Calculated properties

RPBE ΔSCF on r2SCAN+rVV10 geometries gives a surface Co atom (bonded to 7 Si, and to W of the adsorbate; 0.3 Å below the adsorbate-free surface's top heavy atom) beside reacted WCl6 (split into Cl5W (on Co and Si) and Cl (on Si)) on pristine CoSi$_{2}$(111) terminated by a complete Si–Co–Si triple layer (adsorbed at an areal density of 0.91/nm²) (remark: its lab check passed, but had no case like this; other products may be lower) a Co 2p3/2 chemical shift referenced to the substrate's own Co 2p3/2 line of 0.28 eV.
hybrid DFT (HSE06) predicts that a N-on-O substitution in anatase (TiO$_{2}$) (total magnetic moment 1 μB for q = +2 and 0 μB for q = +1, metastable configuration at q = +2) (remark: one charge is never the lowest (negative U); such barriers missed their lab check, and real ones can be far lower) has a classical electron capture barrier at charge +2 from the configuration coordinate diagram of 0.00 eV and an electron capture barrier from Marcus theory (initial charge state +2) of 0.00 eV.
binary-encounter-Bethe (BEB) theory on G0W0 levels//ωB97X-D3(BJ) gives gaseous TiCl3(dmp) (name: trichloro(3-dimethylaminopropyl)titanium) (remark: not checked against measurements) a peak total electron-impact ionisation cross-section of 30.8 Å² and a position of the maximum in the electron ionisation cross-section of 72 eV.
r2SCAN+rVV10 gives the reaction Sn-O + NH3 → Sn-NH2 + H-O of one molecule with one Sn-O bond in SnO$_{2}$ with an amorphous structure (one representative bond, d(Sn–O) = 2.07 Å, forming ∠Sn–O–Sn = 113° and 128°, attacked Sn bound to 5 O, leaving O to 3 Sn) (remark: this method missed its lab check on reaction energies; a learned potential made the glass; other bonds change too; the search is unsure in glasses with a metal; the attacked bond doesn't fully break; includes a lasting rearrangement of the glass) a reaction free energy (25 °C, 1 bar of each gas) of 2.47 eV, a reaction free energy (400 °C, 1 bar of each gas) of 3.15 eV and a reaction free energy (900 °C, 1 bar of each gas) of 4.02 eV.
DFT (r2SCAN) gives vacancy-mediated migration of Ag in Ti$_{3}$SiC$_{2}$ (space group P6$_{3}$/mmc) (occupying the Si lattice site, associated with a missing Si atom) (remark: not checked against measurements) a vacancy–solute binding energy, positive for attraction of -0.03 eV.
LAK on r2SCAN geometries predicts that an O atom (neighbours Ga at 1.93 Å (which has 4 O), Zn at 2.00 Å (4 O), Zn at 2.04 Å (4 O), Ga at 2.14 Å (4 O); 2.56 Å from the defect) at an O vacancy holding one H (charge +1; as H on metal; the missing O was bonded to 3 Ga; nearest metals Ga at 1.9 Å, Ga at 2.4 Å, Ga at 2.8 Å, Zn at 2.9 Å and Zn at 3.4 Å) in amorphous Ga-Zn-O with Ga:Zn = 1:1 (remark: such values missed their lab check; a learned potential made the glass) has a ¹⁷O quadrupole coupling constant (C_Q) of 1.79 MHz and an electric field gradient asymmetry parameter of 0.34.
DD-PBE0 on HSE06 geometries gives a Zr–O defect pair (Zr$_{\mathrm{Y}}$–O$_{\mathrm{i}}$) in cubic Y$_{2}$O$_{3}$ (space group Ia$\bar{3}$) (charge 0, spin 1/2, on the Y site with 6 O at a mean 2.28 Å, about C1 symmetry, nucleus: Zr with 7 O at 2.12 to 2.25 Å, part of the defect, 2.12 Å from the atom with the most spin) (remark: this charge is never the stable one; the sign means little, as η is near 1) a C$_{Q}$(⁹¹Zr) of -17.3 MHz.
RPBE + transition-state theory with a kT/h prefactor predicts that silicon dangling bond with two N neighbors and one O neighbor, near the interface between Si(001) and Si$_{4}$O$_{5}$N$_{2}$ (1.9 Å into the amorphous Si4O5N2 from interface 1, total charge 0, reaction: Si-H + H2S → Si-SH + H2) (remark: one path at one site in one model; an end point may not be fully relaxed; the products have a lower arrangement; not checked against measurements) has a zero-point-corrected log10 of the reverse reaction rate in s⁻¹ at 125 °C of -11.5 and a zero-point-corrected log10 of the reverse reaction rate in s⁻¹ at 400 °C of -1.3.